First-principles data

Task: estimate the DFT-PBEsol result for V5Cu (Cmmm).
Answer: longitudinal speed of sound in a polycrystal 6.202 km/s, transverse speed of sound in a polycrystal 2.841 km/s and elastic Debye temperature 408.9 K

Task: estimate the DFT-PBEsol result for PbMg2CdTeSSe2 (P1).
Answer: longitudinal speed of sound in a polycrystal 3.043 km/s, transverse speed of sound in a polycrystal 1.450 km/s and elastic Debye temperature 158.5 K

Task: estimate the PET-OMAD-S (machine-learned potential) result for Zr2MoCu (Fm-3m).
Answer: longitudinal speed of sound in a polycrystal 5.029 km/s, transverse speed of sound in a polycrystal 2.453 km/s and elastic Debye temperature 317.1 K

Q: What does DFT-PBEsol give for MgCdSeS (I41md)?
A: The longitudinal speed of sound in a polycrystal is 4.978 km/s, the transverse speed of sound in a polycrystal is 2.785 km/s and the elastic Debye temperature is 339.9 K.

Q: What does PET-MAD-S 1.6 (machine-learned potential) give for NaAu3TiS4 (P-43m)?
A: The longitudinal speed of sound in a polycrystal is 3.534 km/s, the transverse speed of sound in a polycrystal is 1.708 km/s and the elastic Debye temperature is 201.1 K.

Task: estimate the SevenNet-l3i5 (machine-learned potential) result for TiMo3CN3 (Pm-3m).
Answer: longitudinal speed of sound in a polycrystal 6.260 km/s, transverse speed of sound in a polycrystal 2.253 km/s and elastic Debye temperature 350.0 K

Q: What does DFT-PBEsol give for TaTiRh4Al6 (I4/mmm)?
A: The longitudinal speed of sound in a polycrystal is 6.274 km/s, the transverse speed of sound in a polycrystal is 3.515 km/s and the elastic Debye temperature is 482.1 K.

Q: What does MACE-MPA-0 (machine-learned potential) give for In4Co4BiSb3 (P-43m)?
A: The longitudinal speed of sound in a polycrystal is 3.701 km/s, the transverse speed of sound in a polycrystal is 2.017 km/s and the elastic Debye temperature is 245.8 K.

Task: estimate the HISS+SOC result for ZnGa2Se3S (Cm).
Answer: longitudinal speed of sound in a polycrystal 4.288 km/s, transverse speed of sound in a polycrystal 2.484 km/s and elastic Debye temperature 288.6 K

Q: What does DFT-PBEsol give for La2P (Pnnm)?
A: The longitudinal speed of sound in a polycrystal is 3.194 km/s, the transverse speed of sound in a polycrystal is 1.643 km/s and the elastic Debye temperature is 173.5 K.

Task: estimate the DFT-HSE06 result for Ta3AgAu2 (C2/m).
Answer: longitudinal speed of sound in a polycrystal 4.215 km/s, transverse speed of sound in a polycrystal 2.124 km/s and elastic Debye temperature 274.1 K

Q: What does PET-OMAD-S (machine-learned potential) give for fcc lead?
A: The longitudinal speed of sound in a polycrystal is 2.083 km/s, the transverse speed of sound in a polycrystal is 0.840 km/s and the elastic Debye temperature is 91.08 K.
As measured, it has a longitudinal speed of sound of 1960 m/s (298 K, rolled), a transverse speed of sound of 0.69 km/s (298 K) and a Debye temperature of 88 K (fcc, 298 K).

Task: estimate the DFT-PBEsol result for Cu2Ga2TeS3 (C2).
Answer: longitudinal speed of sound in a polycrystal 4.925 km/s, transverse speed of sound in a polycrystal 2.593 km/s and elastic Debye temperature 317.2 K

Q: What does DFT-PBEsol give for Sr2ZnCdO2Te2 (Cm)?
A: The longitudinal speed of sound in a polycrystal is 3.679 km/s, the transverse speed of sound in a polycrystal is 1.923 km/s and the elastic Debye temperature is 221.1 K.

Task: estimate the DFT-PBEsol result for BaSr5O6 (P-62m).
Answer: longitudinal speed of sound in a polycrystal 5.157 km/s, transverse speed of sound in a polycrystal 2.835 km/s and elastic Debye temperature 365.3 K

Task: estimate the MACE-MPA-0 (machine-learned potential) result for La2AgCu (Fm-3m).
Answer: longitudinal speed of sound in a polycrystal 3.144 km/s, transverse speed of sound in a polycrystal 1.482 km/s and elastic Debye temperature 166.7 K